When zincblende GaAs (110) (4.0 Å thick) is calculated with SCAN (remark: doubtful: it includes the strain energy of another functional's geometry), the specific surface energy is 0.58 J m⁻². Measurements on it find a surface energy of 0.73 J/m² (single crystal, (110) face, indentation bend fracture). When a sheet of SnSSe (P3m1) (4 layers) is calculated with LDA (remark: doubtful), the EA is 5.79 eV.